Computed values

crystal, symmetry, theory, remark, magnetic moment per atom [μB/atom], experiment
B20 iron monosilicide, -, OFR2, -, 0.0, "FeSi (phase not stated): saturation moment per atom 0.1 μB (5 K, disordered alloy, per Fe atom, magnetisation measurements)"
Li3NiCoMnO6, C2, PBEsol, in its own antiferromagnetic order, 0.0, -